Computed values

With r²SCAN+rVV10, we obtain for Na2PdBr6 (P21/c) a modulus of elasticity in shear of 9 GPa and a modulus of elasticity in tension of 24 GPa.

With r²SCAN+rVV10, we obtain for CsSmSe2 (R-3m) a modulus of elasticity in shear of 23 GPa and a modulus of elasticity in tension of 58 GPa.

With r2SCAN, we obtain for Bi$_{8}$CuSi$_{7}$O$_{28}$ (P1, No. 1) a modulus of elasticity in shear of 38 GPa and a modulus of elasticity in tension of 98 GPa.

With PBEsol, we obtain for WZnAl$_{2}$ (P4/nmm, No. 129) a modulus of elasticity in shear of 110 GPa and a modulus of elasticity in tension of 268 GPa.

With r2SCAN, we obtain for Zr5N2 (C2/c) a modulus of elasticity in shear of 74 GPa and a modulus of elasticity in tension of 192 GPa.

Calculations on MnGe$_{2}$Se$_{4}$ (P2$_{1}$/m, No. 11) with r²SCAN+rVV10 yield a modulus of elasticity in shear of 15 GPa and a modulus of elasticity in tension of 40 GPa.

Calculations on K2Ca2IrO6 (C2/m) with r2SCAN yield a modulus of elasticity in shear of 33 GPa and a modulus of elasticity in tension of 84 GPa.

With r2SCAN, we obtain for Y$_{5}$Si$_{4}$ (Pnma, No. 62) a modulus of elasticity in shear of 45 GPa and a modulus of elasticity in tension of 114 GPa.

With r²SCAN+rVV10, we obtain for Al$_{2}$Te$_{2}$Se (Imm2, No. 44) a modulus of elasticity in shear of 19 GPa and a modulus of elasticity in tension of 47 GPa.

Calculations on ZnPbBiAs (R3m) with r²SCAN+rVV10 yield a modulus of elasticity in shear of 14 GPa and a modulus of elasticity in tension of 38 GPa.

With r2SCAN, we obtain for BiCu$_{3}$S$_{4}$ (I$\bar{4}$2m, No. 121) a modulus of elasticity in shear of 19 GPa and a modulus of elasticity in tension of 54 GPa.

With r2SCAN, we obtain for PtGa$_{15}$Sn$_{8}$O$_{32}$ (P1, No. 1) a modulus of elasticity in shear of 28 GPa and a modulus of elasticity in tension of 73 GPa.

With r2SCAN, we obtain for Ag8Zn3NiSc4F28 (P-1) a modulus of elasticity in shear of 22 GPa and a modulus of elasticity in tension of 60 GPa.

With r²SCAN+rVV10, we obtain for YIrSi (Pnma, No. 62) a modulus of elasticity in shear of 83 GPa and a modulus of elasticity in tension of 210 GPa.

With r2SCAN, we obtain for KLiMgTe$_{2}$ (P3m1, No. 156) a modulus of elasticity in shear of 15 GPa and a modulus of elasticity in tension of 37 GPa.

With r²SCAN+rVV10, we obtain for MgNi2Sb (Fm-3m) a modulus of elasticity in shear of 49 GPa and a modulus of elasticity in tension of 131 GPa.